Computed values

Formula & Symmetry & System & Functional & Remark & Result \\
\hline
Al2BN3 & - & neutral Al vacancy in a sheet, 24-atom cell & PBE & - & ionization energy 5.25 eV \\
PtCuAl2 & P21 & (001) surface, 14.5 Å film & AM05 & - & density of states within about 0.2 eV of the Fermi level 0.288 states/eV per atom \\
InTlTe5 & I-4, #82 & - & LDA (VWN) & doubtful & electron effective mass 0.14 electron masses \\
AlGaInAs3 & Imm2, #44 & (010) facet, 4.2-Å-thick slab & PBEsol & doubtful: it includes the strain energy of another functional's geometry & surface energy 0.55 J/m² \\
GaBP2 & R3m, #160 & (11-20) facet, 7.0-Å-thick slab & LDA & - & surface energy 0.90 J/m² \\
ZrTiN2 & R-3m & Hf substituting for Ti, 1 in 7 & PBE & - & lattice constant a 3.153 Å; lattice constant c 15.41 Å; mean distance from the doped site to its 6 nearest neighbours 2.205 Å; change in volume per atom 1.572 % \\
distrontium cuprate & Immm, #71 & (001) facet, 12.5-Å-thick slab & PBEsol & - & surface energy 0.65 J/m² \\
Ge4Si & Cm, #8 & Ge-site Ga (site 1 of 8), 1 of 24 replaced & LDA & doubtful & substitution energy 0.22 eV \\
Nb2W2CN3 & Pm & - & r2SCAN+rVV10 & - & density of states within about 0.4 eV of the Fermi level 0.214 states/eV per atom \\
Mg3S2Se & P3m1, #156 & S-site As (site 2 of 2), 1 of 8 replaced & PBE & - & largest spin moment on one atom 0.324 μB \\
WMoS3Se & Cm & - & PBE+D3(BJ) & - & mean spacing of the layers 6.114 Å \\
NiCoSi4 & R-3m, #166 & (11-20) facet, 5.7-Å-thick slab & SevenNet-0 (machine-learned potential) & - & surface energy 0.99 J/m² \\